First-principles data

Formula & Case & Method & Remark & Result \\
\hline
β-Si$_{3}$N$_{4}$(0001) with surface group densities of 6.0 nm⁻² for NH$_{2}$ and 6.0 nm⁻² for NH & etch step (*N)2(*NH)TiF + H2O(g) → (*N)2TiF(OH)···*NH2 (H2O adding across the Ti-N back bond (to *NH); Ti in place of the reacting Si atom), 1.50 nm² cell & r2SCAN+rVV10 & charges from the smooth valence density & overall Bader (AIM) charge on the atoms of gas-phase origin at the TS geometry -0.08 e; net charge of the gas-derived atoms from Bader analysis of the adsorbed product state -0.14 e \\
amorphous SiO2 with 4.1 OH per nm² & etch step (*O)3Si(OH) + HCOOH(g) → (*O)2Si(OCHO)(OH) + *OH (HCOOH breaking the Si-O back bond), at the Si that starts bonded to O at 1.59, O at 1.62, O at 1.64 and O at 1.65 Å, whose 1.62 Å bond breaks, 1.45 nm² cell & r2SCAN+rVV10 & one patch of a glass that a learned potential made; one site of one small amorphous model; the surface is metastable, as it has a lower form; charges from the smooth valence density & net charge of the gas-derived atoms from Bader analysis of the adsorbed product state -0.13 e \\
bare amorphous InGaZnO4 & etch step Cl2(g) → Cl (on 1 O) + Cl (on 1 Zn) (Cl2 breaking its Cl-Cl bond), 1.16 nm² cell & r2SCAN+rVV10 & one patch of a glass that a learned potential made; charges from the smooth valence density & net charge of the gas-derived atoms from Bader analysis of the adsorbed product state -0.36 e \\